Computed values

Ca7InV8O16 in No. 5; HSE06 hybrid DFT; formation energy -2.57 eV per atom
perovskite calcium zirconium sulfide in No. 62; r2SCANh; calculated band gap 2.09 eV
LaPt5Ge3 in No. 36; DFT (PBEsol); formation energy -0.69 eV per atom
ZrAu2Cd in No. 225, (111)-oriented surface; r2SCAN meta-GGA; surface energy 1.25 J/m²
Cu2CdSnTeS3 in No. 8; r2SCAN meta-GGA; volume 23.2 Å³ per atom
cubic perovskite BaPaO3; r2SCAN+rVV10; volume 17.9 Å³ per atom
V2RuGe in Ama2; r2SCAN meta-GGA; shear modulus 118 GPa; Young's modulus 300 GPa
spinel zinc indate; HSE06 hybrid DFT; calculated least direct gap 3.01 eV
Zr2N in No. 136; DFT (PBEsol); shear modulus 83 GPa; Young's modulus 218 GPa
La2NI2 in No. 166; r2SCAN+rVV10; density 6.14 g/cm³; energy above competing phases 155 meV/atom; cohesive energy 4.85 eV/atom; states at Fermi level 0.41 per eV per atom
Ca12Bi8Ge11SiO48 in No. 82; r2SCANh; calculated band gap 4.08 eV
Ag16Zn8CoSn7Te8S24 in Cm; r2SCAN+rVV10 (remark: the magnetic order is undecided); largest atomic moment 2.33 μB; magnetisation 0.03 T; size of the spin polarisation at Fermi level 36 %; lead of parallel spins over the best other order 1 meV per magnetic atom